Computed values

monoclinic Ta$_2$RuPt [C2/m] was studied in DFT (r2SCAN), where its worst-axis resistivity scaling figure of merit ρ$_0$ × λ equals 18.9 ×10⁻¹⁶ Ω m².
rhombohedral CaY [R-3m] was studied in DFT (r2SCAN), where its lightness (L*) equals 82, its a* equals 1, its CIELAB b* equals 5 and its CIELAB chroma C* equals 5.